Computed values

The reaction O-[C3H9Si]* + Ni(dmap)2 → O-Ni(dmap)* + [C3H9Si]dmap (Ni(dmap)2 = bis(1-dimethylamino-2-propoxo)nickel) at a full inhibitor layer of (dimethylamino)trimethylsilane (bound by SiMe3(NMe2) + H* → SiC3H9* + C2H7N; 0.7 per nm²) on methylated a-SiO<sub>2</sub> (SiOCH model) with 2.8 Si-CH<sub>3</sub> and 1.4 OH per nm² (1.45 nm² cell, gas at 10 Pa) was studied in transition-state theory on ωB97M-V//r2SCAN+rVV10 (remark: not checked against measurements; an unconfirmed saddle; one patch of a glass that a learned potential made; the separated products may be too high; the slab may have a lower form; with estimated vibrations), where its log10 of the net rate per site in s⁻¹ at 150 °C, ignoring competing reactions equals -14.3, its log10 of the net rate per site in s⁻¹ at 250 °C, ignoring competing reactions equals -11.8 and its log10 of the net rate per site in s⁻¹ at 350 °C, ignoring competing reactions equals -10.1.
The reaction N-H* + MoCl5 → N-MoCl4* + HCl on aminated m-HfO<sub>2</sub>(001) with 3.8 bridging NH<sub>2</sub>/nm² and 3.8 bridging OH/nm² (1.06 nm² cell, gas at 10 Pa) was studied in transition-state theory on rev-vdW-DF2//r2SCAN+rVV10 (remark: this method missed its lab check on sticking probabilities; other bonds change too; the adsorbed molecule has a nearly broken bond; the slab has a lower form; with estimated vibrations), where its log10 of the net rate per site in s⁻¹ at 150 °C, ignoring competing reactions equals 2.2, its log10 of the net rate per site in s⁻¹ at 250 °C, ignoring competing reactions equals 3.5, its log10 of the net rate per site in s⁻¹ at 350 °C, ignoring competing reactions equals 2.9 and its log10 of the net rate per site in s⁻¹ at 450 °C, ignoring competing reactions equals 2.4.
Within transition-state theory on r2SCAN+rVV10, the reaction [C2H6N]* + Hf(MeCp)2Me2 → Me* + [C2H6N]Hf(MeCp)2Me (Hf(MeCp)2Me2 = dimethylbis(methylcyclopentadienyl)hafnium) at a full inhibitor layer of bis(dimethylamino)dimethylsilane (bound by SiMe2(NMe2)2 → SiC4H12N* + C2H6N*; 1.3 per nm²) on bare W(110) (1.48 nm² cell, gas at 10 Pa) (remark: not checked against measurements; from a constrained structure, not a true saddle; with estimated vibrations) is found to have a log10 of the prefactor of the reaction from the adsorbed state in s⁻¹ at 250 °C of 11.3 and a lg(k/s⁻¹) for the reaction starting from the adsorbed state, 250 °C of -12.8.
The reaction Ru(EtCp)2 → C14H17Ru* + H* (by C-H scission; Ru(EtCp)2 = bis(ethylcyclopentadienyl)ruthenium) at a full inhibitor layer of chlorotrimethylsilane (bound by SiMe3Cl → SiC3H8Cl* + ½ H2; 2.5 per nm²), less one molecule per cell, on bare Ru(0001) (1.57 nm² cell, gas at 10 Pa) was studied in transition-state theory on r2SCAN+rVV10 (remark: not checked against measurements; assumes that the H is carried off; the inhibitors move aside, over an unknown barrier; with estimated vibrations), where its log10 of the net rate per site in s⁻¹ at 150 °C, ignoring competing reactions equals 3.9, its log10 of the net rate per site in s⁻¹ at 250 °C, ignoring competing reactions equals 3.0 and its log10 of the net rate per site in s⁻¹ at 350 °C, ignoring competing reactions equals 2.3.
The reaction Ru(dmpd)2 → C14H21Ru* + H* (by C-H scission; Ru(dmpd)2 = bis(2,4-dimethylpentadienyl)ruthenium) on bare Cu(111) surface (1.48 nm² cell) was studied in r2SCAN+rVV10 (remark: this method missed its lab check on barriers), where its reaction barrier from the adsorbed state equals 1.17 eV and its saddle-point energy relative to the isolated reactants equals 0.01 eV.
Within transition-state theory on optB88-vdW//r2SCAN+rVV10, the reaction Ru(cymene)(chd) → Ru(cymene)* + chd* (Ru(cymene)(chd) = (1,3-cyclohexadiene)(p-cymene)ruthenium) at a full inhibitor layer of acetylacetone (enol) (bound by Hacac → C5H7O2* + ½ H2; 3.4 per nm²), less one molecule per cell, on bare TiN(100) (1.78 nm² cell, gas at 10 Pa) (remark: not checked against measurements; from a constrained structure, not a true saddle; its electronic state is in doubt; the final products' energy is unknown; with estimated vibrations) is found to have a log10 of the net rate per site in s⁻¹ at 150 °C, ignoring competing reactions of -52.3, a log10 of the net rate per site in s⁻¹ at 250 °C, ignoring competing reactions of -42.8 and a log10 of the net rate per site in s⁻¹ at 350 °C, ignoring competing reactions of -36.3.
The reaction O-H* + MoCl5 → O-MoCl4* + HCl at a full inhibitor layer of acetic acid (bound by AcOH + OH* → C2H3O2* + H2O; 4.1 per nm²), less one molecule per cell, on amorphous MoO3 with 4.1 OH per nm² (a model of molybdenum's native oxide) (1.46 nm² cell) was studied in rev-vdW-DF2//r2SCAN+rVV10 (remark: not checked against measurements; a structure isn't fully relaxed; one patch of a glass that a learned potential made; the reference layer relaxed to a lower form), where its energy of the separated products relative to the separated reactants equals 0.11 eV.
The reaction Ru(dmbd)(CO)3 → RuC9H10O3* (in which its C bonds to the surface's N; Ru(dmbd)(CO)3 = tricarbonyl(2,3-dimethylbutadiene)ruthenium) on bare cubic TaN(100), distorted (1.54 nm² cell) was studied in RPBE//r2SCAN+rVV10 (remark: r2SCAN+rVV10 missed its lab check on barriers; a structure isn't fully relaxed; its electronic state is in doubt; the ideal slab's distortion is peculiar to this cell), where its saddle-point energy relative to the isolated reactants equals 0.56 eV.